DFT results

compound  case  functional  remark  reverse activation energy [eV]
(0001)-oriented SiO2 in the α-quartz phase with an uncovered, siloxane-bridged surface  reaction SiH2(NEt2)2 → SiH2(NEt2)* + NEt2* (dissociative adsorption), simulation box cross-sectional area: 1.44 nm2  r2SCAN+rVV10  this method missed its lab check on barriers; another bond may react more easily; may be largely strain; the saddle may be that of another motion  0.01